DFT results

compound; space group; method; remark; ΔH_mix relative to Mn2Fe4CoNi5 (Pmm2) and Mn2Fe4CoPd5 (Pmm2) [meV atom⁻¹]
Mn2Fe4CoNi4Pd; Pmm2; HSE03; doubtful: it includes the strain energy of another functional's geometry; -12.95